Relaxed structures from a DFT study of the aqueous equilibrium [Ru(SO4)(H2O)5] ⇌ [Ru(SO4)(OH)(H2O)4]⁻ + H⁺; ligand, in any protonation state: sulfate

They can include metastable forms and fragments. Learned potentials proposed many of the starting structures.

A dissolved species (9 H, 9 O, 1 Ru and 1 S atoms, charge -1, singlet), relaxed in B3LYP-D4 in a continuum of water:
20
pbc="F F F"
Ru -0.325 0.123 0.468
O 1.23 1.067 -0.664
S 1.789 0.413 -1.91
O 2.314 -0.933 -1.539
O 0.683 0.257 -2.897
O 2.856 1.267 -2.444
O -1.303 2.045 0.562
O 0.649 0.595 2.24
O -1.426 -0.347 -1.395
O 0.687 -1.769 0.37
O -1.89 -0.723 1.703
H -2.268 1.988 0.658
H -0.745 -0.182 -2.103
H -1.634 -0.7 2.641
H 1.548 0.89 2.036
H 1.388 -1.625 -0.327
H -2.07 -1.659 1.518
H -1.001 2.517 1.357
H 1.169 -1.936 1.196
H -1.652 -1.287 -1.47

A dissolved species (7 H, 8 O, 1 Ru and 1 S atoms, charge -1, singlet), relaxed in B3LYP-D4 in a continuum of water:
17
pbc="F F F"
Ru 0.104 -0.145 -0.181
O -0.349 1.91 0.579
S -1.78 1.527 0.889
O -2.005 0.332 -0.029
O -2.714 2.608 0.599
O -1.872 1.073 2.295
O 0.307 -2.064 -0.971
O 2.223 -0.561 -0.259
O 0.086 0.556 -2.208
O 0.03 -0.885 1.84
H 1.998 -1.448 -0.647
H 0.002 -2.726 -0.334
H 0.873 -0.784 2.311
H 0.804 1.175 -2.421
H -0.612 -0.306 2.317
H 0.202 -0.184 -2.829
H 2.703 -0.079 -0.951

A dissolved species (9 H, 9 O, 1 Ru and 1 S atoms, charge -1, singlet), relaxed in B3LYP-D4 in a continuum of water:
20
pbc="F F F"
Ru 0.576 0.101 -0.334
O -1.654 -1.063 3.414
S -1.506 -0.648 2.014
O -0.039 -0.519 1.687
O -2.107 -1.66 1.094
O -2.159 0.675 1.78
O 2.032 1.451 0.501
O -0.821 -1.294 -1.183
O 2.084 -1.444 -0.334
O -0.882 1.677 -0.297
O 1.307 0.673 -2.202
H -1.434 -1.524 -0.428
H 1.726 -2.325 -0.132
H 0.617 1.13 -2.703
H -1.433 1.701 -1.095
H 2.434 1.952 -0.231
H -1.494 1.427 0.454
H 1.645 2.127 1.082
H -1.379 -0.899 -1.872
H 2.487 -1.535 -1.214

A dissolved species (9 H, 9 O, 1 Ru and 1 S atoms, charge -1, singlet), relaxed in B3LYP-D4 in a continuum of water:
20
pbc="F F F"
Ru 0.513 0.054 -0.375
O -1.63 -1.214 3.392
S -1.514 -0.754 2.002
O -0.054 -0.626 1.643
O -2.148 -1.728 1.065
O -2.159 0.583 1.83
O 2.012 1.356 0.457
O -0.931 -1.29 -1.235
O 1.961 -1.544 -0.5
O -0.93 1.64 -0.247
O 1.201 0.677 -2.241
H -1.521 -1.542 -0.469
H 2.509 -1.455 -1.298
H 0.576 1.303 -2.632
H -1.501 1.692 -1.03
H 2.4 1.859 -0.281
H -1.525 1.37 0.51
H 1.652 2.03 1.057
H -1.506 -0.855 -1.884
H 2.594 -1.556 0.236

A dissolved species (9 H, 9 O, 1 Ru and 1 S atoms, charge -1, singlet), relaxed in B3LYP-D4 in a continuum of water:
20
pbc="F F F"
Ru -0.316 0.081 0.445
O 1.34 0.942 -0.606
S 1.93 0.259 -1.823
O 2.373 -1.109 -1.424
O 0.869 0.15 -2.864
O 3.061 1.061 -2.302
O -1.201 2.048 0.495
O 0.59 0.503 2.265
O -1.344 -0.334 -1.471
O 0.607 -1.859 0.395
O -1.958 -0.743 1.59
H -2.172 2.042 0.54
H -0.621 -0.21 -2.143
H -2.783 -0.238 1.505
H 1.529 0.687 2.117
H 1.353 -1.75 -0.259
H -1.754 -0.725 2.541
H -0.916 2.505 1.305
H 1.032 -2.049 1.248
H -1.618 -1.261 -1.554

A dissolved species (7 H, 8 O, 1 Ru and 1 S atoms, charge -1, singlet), relaxed in B3LYP-D4 in a continuum of water:
17
pbc="F F F"
Ru 0.271 0.09 -0.091
O -1.041 1.228 1.322
S -1.45 -0.045 2.032
O -0.303 -0.991 1.699
O -1.582 0.147 3.472
O -2.693 -0.568 1.423
O 0.831 1.259 -1.818
O 2.026 0.791 0.933
O 1.521 -1.131 -1.224
O -1.501 -0.618 -1.081
H 1.021 -1.876 -1.587
H 1.302 0.473 -2.192
H 2.224 1.725 0.757
H -2.174 -0.753 -0.372
H 0.1 1.448 -2.428
H -1.37 -1.489 -1.491
H 2.818 0.309 0.641

A dissolved species (9 H, 9 O, 1 Ru and 1 S atoms, charge -1, singlet), relaxed in B3LYP-D4 in a continuum of water:
20
pbc="F F F"
Ru 0.586 0.152 -0.197
O -1.692 -1.576 1.848
S -2.107 -0.172 1.553
O -0.865 0.667 1.38
O -2.911 0.377 2.652
O -2.874 -0.148 0.271
O -1.023 -0.058 -1.602
O 2.047 -0.216 -1.637
O 0.767 2.232 -0.725
O 0.469 -1.92 0.369
O 2.205 0.365 1.218
H -0.971 -0.878 -2.118
H -1.84 -0.142 -1.032
H 1.648 -0.623 -2.419
H -0.071 2.633 -1.007
H 1.352 2.298 -1.5
H 0.318 -2.51 -0.387
H -0.353 -1.979 0.933
H 2.251 1.245 1.627
H 3.063 0.252 0.774

A dissolved species (9 H, 9 O, 1 Ru and 1 S atoms, charge -1, singlet), relaxed in B3LYP-D4 in a continuum of water:
20
pbc="F F F"
Ru -0.046 -0.545 -0.185
O 1.767 2.301 0.724
S 0.756 1.884 1.739
O 0.578 0.383 1.646
O 1.203 2.219 3.095
O -0.55 2.534 1.43
O -1.613 0.993 -0.454
O 1.348 -2.064 0.075
O 1.346 0.66 -1.304
O -0.619 -1.562 -2.004
O -1.365 -1.775 0.993
H -0.027 -2.319 -2.155
H -0.88 -2.586 1.228
H -1.347 1.697 0.199
H 1.608 1.381 -0.665
H 2.15 -1.703 0.48
H 0.929 1.113 -2.054
H -1.511 -1.945 -1.977
H -1.573 1.417 -1.324
H -2.152 -2.084 0.515

A dissolved species with 12 outer waters (33 H, 21 O, 1 Ru and 1 S atoms, charge -1, singlet), relaxed in B3LYP-D4 in a continuum of water:
56
pbc="F F F"
Ru -0.7 -0.071 -0.083
O 0.896 0.443 -1.411
S 1.155 -0.334 -2.684
O 1.328 -1.77 -2.335
O -0.027 -0.189 -3.572
O 2.373 0.214 -3.296
O -1.51 1.922 -0.311
O 0.46 0.666 1.526
O -1.961 -0.837 -1.711
O 0.114 -2.062 0.059
O -2.296 -0.582 1.274
H -2.44 1.935 0.015
H -1.436 -0.76 -2.54
H -1.964 -0.497 2.201
H 1.403 0.445 1.423
H 0.575 -2.156 -0.81
H -3.034 0.056 1.165
H -0.997 2.555 0.253
H 0.846 -2.161 0.732
H -2.115 -1.802 -1.55
O 2.209 -2.328 1.686
H 1.849 -2.365 2.606
H 2.646 -1.45 1.595
O 3.418 -2.98 -0.905
H 3.064 -2.932 0.001
H 2.75 -2.505 -1.443
O 0.265 3.181 1.254
H 0.399 2.183 1.482
H 0.078 3.649 2.08
O -0.741 -0.377 3.495
H -0.903 0.29 4.178
H -0.175 0.087 2.76
O -2.104 -3.414 -0.856
H -2.827 -3.522 -0.219
H -1.327 -3.143 -0.318
O -1.587 2.207 -3.084
H -1.507 2.211 -2.105
H -1.056 1.428 -3.348
O 0.973 -2.394 4.13
H 1.526 -2.123 4.878
H 0.333 -1.648 3.995
O 3.316 0.147 1.197
H 3.901 0.565 1.845
H 3.584 0.518 0.317
O 1.742 3.049 -1.116
H 1.357 2.163 -1.301
H 1.341 3.289 -0.255
O -4.08 1.363 0.362
H -4.26 1.222 -0.603
H -4.785 1.937 0.696
O 3.978 1.335 -1.198
H 3.562 0.85 -1.942
H 3.366 2.095 -1.079
O -4.07 0.824 -2.314
H -3.444 0.09 -2.11
H -3.463 1.483 -2.706

A dissolved species with 12 outer waters (33 H, 21 O, 1 Ru and 1 S atoms, charge -1, singlet), relaxed in B3LYP-D4 in a continuum of water:
56
pbc="F F F"
Ru -0.428 -0.273 0.064
O 0.906 1.116 -0.893
S 1.807 0.686 -2.032
O 2.75 -0.341 -1.494
O 0.984 0.098 -3.11
O 2.526 1.877 -2.505
O -1.892 1.304 -0.055
O 0.099 0.471 1.968
O -1.028 -1.102 -1.879
O 1.094 -1.797 0.178
O -1.866 -1.599 0.97
H -2.795 0.94 0.096
H -0.361 -0.712 -2.502
H -1.801 -1.529 1.954
H 1.058 0.435 2.087
H 1.814 -1.463 -0.404
H -2.762 -1.279 0.724
H -1.709 1.973 0.652
H 1.529 -1.876 1.075
H -0.824 -2.067 -1.873
O 3.508 0.531 1.236
H 3.028 1.383 1.295
H 3.33 0.223 0.324
O -1.14 -1.083 3.542
H -1.758 -0.571 4.085
H -0.615 -0.395 2.975
O 2.62 -2.877 -2.861
H 2.702 -1.993 -2.451
H 1.768 -3.216 -2.524
O -3.44 -0.107 -2.736
H -3.105 0.807 -2.855
H -2.616 -0.598 -2.51
O 1.962 2.954 0.854
H 1.585 2.365 0.16
H 1.185 3.157 1.406
O 1.149 -1.92 4.766
H 1.403 -1.249 5.417
H 0.266 -1.626 4.426
O -4.087 -0.284 -0.085
H -5.019 -0.169 0.148
H -4.031 -0.239 -1.074
O -0.799 2.853 1.89
H -0.405 1.919 2.042
H -1.261 3.091 2.707
O 2.562 -1.842 2.39
H 2.104 -1.787 3.262
H 2.919 -0.947 2.193
O -2.089 2.42 -2.602
H -1.921 2.107 -1.687
H -1.213 2.705 -2.945
O 0.093 -3.576 -1.598
H 0.455 -3.168 -0.777
H -0.289 -4.427 -1.336
O 0.388 3.411 -3.584
H 0.47 4.329 -3.285
H 1.184 2.959 -3.226
